DFT results

r²SCAN run on RbBe₂F₅ (P321) finished: ρ = 2.86 g/cc, energy relative to the most stable decomposition products = -7 meV atom⁻¹, cohesion energy = 5.02 eV per atom
PET-MAD corrected by r2SCAN, by classical dynamics run on AlV₂BO₈ (I4̄), temperature: 800 finished: mean coefficient of linear thermal expansion between 300 and 800 K = 1.1 ppm/K
r²SCAN run on Na2OsTaO6 (P21/c) finished: highest magnetic moment on any atom = 1.07 Bohr magnetons, net magnetization = 0.00 T, energy by which FM order is favored over the best competing order = -267 meV per magnetic atom
r²SCAN run on La2YGe6 (Amm2) finished: formation enthalpy = -0.66 eV per atom
PBE run on Na₄B₂O₃Te₂ (P321) finished: calculated bandgap = 0.46 eV
HSE06 run on LaYO₃ (R3c) finished: calculated bandgap = 5.74 eV
r²SCAN run on BaLa₂PtO₅ (P4/mbm) finished: ρ = 8.08 g/cc, energy relative to the most stable decomposition products = -42 meV atom⁻¹, cohesion energy = 6.21 eV per atom
r2SCAN+U run on Co₂VO₄(AsO₄) (Amm2) finished: calculated E_g (direct) = 1.80 eV
r2SCAN+rVV10 run on Ca2BiVO6 (Cmc21) finished: elastic shear modulus = 35 GPa, E-modulus = 90 GPa
PBE run on CsMnCl₃ (R3̄m) finished: highest magnetic moment on any atom = 4.32 Bohr magnetons, net magnetization = 0.00 T, energy by which FM order is favored over the best competing order = -61 meV per magnetic atom
r²SCAN run on NbO₂F (P3₁21) finished: ρ = 3.97 g/cc, energy relative to the most stable decomposition products = -41 meV atom⁻¹, cohesion energy = 6.35 eV per atom [measured: NbO2F (Pm-3m): density = 4 g/cm³]
r²SCAN run on Co₅NiPt₂ (P4/mmm) finished: magnetic moment = 1.42 Bohr magnetons per atom
r2SCAN+rVV10 run on HgPdCl₆ (R3̄) finished: elastic shear modulus = 13 GPa, E-modulus = 35 GPa
r2SCAN+rVV10 run on Bi₂CdS₄ (Pnma) finished: magnetic moment = 0.00 Bohr magnetons per atom
BEEF-vdW run on L12 HfPt₃ (Pm3̄m) finished: formation enthalpy = -1.05 eV per atom [measured: HfPt3 (P63/mmc): formation enthalpy = -513 kJ/mol (298 K)]
r²SCAN run on Sc2Rh3Ir3B (Fmm2), no spin finished: bulk modulus B = 241 GPa